First-principles data

Calculations on the gas-phase ion-pair formation e⁻ + MoCl3(OEt) → MoCl2(OEt)⁺ + Cl⁻ + e⁻ with r²SCAN-D4//ωB97X-D3(BJ) (remark: not checked against measurements) yield a thermochemical threshold at 0 K of 7.72 eV. Calculations on e + MgH₂ → H + MgH+ + 2e (dissociative ionization, gas phase) with ωB97M-V//ωB97X-D3(BJ) (remark: not checked against measurements) yield a thermochemical threshold at 0 K of 9.92 eV. Calculations on the gas-phase dissociative ionization e⁻ + Hf(iPr)Cl3 → Hf(iPr)Cl2 + Cl⁺ + 2 e⁻ with ωB97M-V//ωB97X-D3(BJ) (remark: not checked against measurements) yield a thermochemical threshold at 0 K of 18.48 eV. Calculations on the gas-phase dissociative ionization e⁻ + AlMe(NHtBu) → AlMe⁺ + NHtBu + 2 e⁻ with ωB97M-V//ωB97X-D3(BJ) (remark: not checked against measurements) yield a thermochemical threshold at 0 K of 10.29 eV. With r²SCAN-D4//ωB97X-D3(BJ), we obtain for the gas-phase dissociative electron attachment e⁻ + Sn(OH)(OiPr) → Sn(OiPr) + OH⁻ (remark: not checked against measurements) a thermochemical threshold at 0 K of 2.42 eV. Calculations on the gas-phase dissociative ionization e⁻ + GeMeBr → GeMe⁺ + Br + 2 e⁻ with r²SCAN-D4//ωB97X-D3(BJ) (remark: not checked against measurements) yield a thermochemical threshold at 0 K of 10.76 eV. Calculations on the gas-phase dissociative ionization e⁻ + ZrCl4(NMe3) → ZrCl3(NMe3)⁺ + Cl + 2 e⁻ with B2GP-PLYP-D3(BJ)//ωB97X-D3(BJ) (remark: not checked against measurements) yield a thermochemical threshold at 0 K of 10.43 eV. Calculations on dissociative electron capture by gaseous AsO₂H to give AsO₂⁻ and atomic hydrogen with PBE0-D3(BJ)//ωB97X-D3(BJ) (remark: not checked against measurements) yield a thermochemical threshold at 0 K of -1.04 eV. Calculations on the gas-phase dissociative electron attachment e⁻ + In(C5Me5) → In⁻ + C5Me5 with PBE0-D3(BJ)//ωB97X-D3(BJ) (remark: not checked against measurements; an atom's spin-orbit lowering may be too small) yield a thermochemical threshold at 0 K of 2.38 eV. With PBE0-D3(BJ)//ωB97X-D3(BJ), we obtain for the gas-phase ion-pair formation e⁻ + CF3OCF=CF2 → CF2OCFCF2⁺ + F⁻ + e⁻ (parent molecule: perfluoro(methyl vinyl ether)) (remark: not checked against measurements) a thermochemical threshold at 0 K of 10.03 eV. With r²SCAN-D4//ωB97X-D3(BJ), we obtain for the gas-phase ion-pair formation e⁻ + TiF4(py) → TiF4⁻ + pyridine⁺ + e⁻ (py: pyridine) (remark: not checked against measurements) a thermochemical threshold at 0 K of 8.53 eV. With r²SCAN-D4//ωB97X-D3(BJ), we obtain for the gas-phase dissociative ionization e⁻ + AlCl2(PH3) → AlCl(PH3) + Cl⁺ + 2 e⁻ (remark: not checked against measurements) a thermochemical threshold at 0 K of 16.82 eV. With r²SCAN-D4//ωB97X-D3(BJ), we obtain for the gas-phase ion-pair formation e⁻ + PtMe → Pt⁻ + CH3⁺ + e⁻ (remark: not checked against measurements) a thermochemical threshold at 0 K of 11.04 eV. Calculations on the gas-phase dissociative electron attachment e⁻ + Ru(CO)4(NMe3) → Ru(CO)3(NMe3)⁻ + CO with B2GP-PLYP-D3(BJ)//ωB97X-D3(BJ) (remark: not checked against measurements) yield a thermochemical threshold at 0 K of 0.38 eV. With r²SCAN-D4//ωB97X-D3(BJ), we obtain for e + SO₂Cl₂ → O + SOCl₂+ + 2e (dissociative ionization, gas phase) (remark: not checked against measurements) a thermochemical threshold at 0 K of 14.63 eV. Calculations on the TiCl₃⁺ + OH + 2e⁻ channel in electron ionization of gas-phase TiCl₃(OH) with r²SCAN-D4//ωB97X-D3(BJ) (remark: not checked against measurements) yield a thermochemical threshold at 0 K of 13.24 eV. With PBE0-D3(BJ)//ωB97X-D3(BJ), we obtain for the gas-phase DEA reaction S₂F₂ + e⁻ → SSF + F⁻ (parent molecule: disulfur difluoride) (remark: not checked against measurements) a thermochemical threshold at 0 K of -0.13 eV. Calculations on ion-pair production in the gas phase (e + GeCl₃(OAc) → GeCl₂(OAc)⁺ + Cl⁻ + e) with r²SCAN-D4//ωB97X-D3(BJ) (remark: not checked against measurements) yield a thermochemical threshold at 0 K of 7.35 eV. Calculations on the gas-phase dissociative electron attachment e⁻ + SiMe(NEt2) → SiMe + NEt2⁻ with CCSD(T)//ωB97X-D3(BJ) (remark: not checked against measurements) yield a thermochemical threshold at 0 K of 3.31 eV. Calculations on dissociative electron capture by gaseous SiHFBrI to give SiHFI⁻ and atomic bromine with CCSD(T)//ωB97X-D3(BJ) (remark: not checked against measurements) yield a thermochemical threshold at 0 K of 1.59 eV. Calculations on the gas-phase dissociative ionization e⁻ + AlMe(SH) → Al(SH) + CH3⁺ + 2 e⁻ with ωB97M-V//ωB97X-D3(BJ) (remark: not checked against measurements) yield a thermochemical threshold at 0 K of 11.32 eV. Calculations on the gas-phase dissociative electron attachment e⁻ + AlMe2Et → AlMeEt + CH3⁻ with ωB97M-V//ωB97X-D3(BJ) (remark: not checked against measurements) yield a thermochemical threshold at 0 K of 3.56 eV. With ωB97M-V//ωB97X-D3(BJ), we obtain for the gas-phase dissociative ionization e⁻ + GaMe2(dmae) → GaMe(dmae)⁺ + CH3 + 2 e⁻ (dmae: 2-dimethylaminoethoxo) (remark: not checked against measurements) a thermochemical threshold at 0 K of 8.42 eV. With CCSD(T)//ωB97X-D3(BJ), we obtain for dissociative electron ionisation of an isolated BHFCl molecule giving neutral BHCl, F⁺ and 2 outgoing electrons (remark: not checked against measurements) a thermochemical threshold at 0 K of 24.53 eV.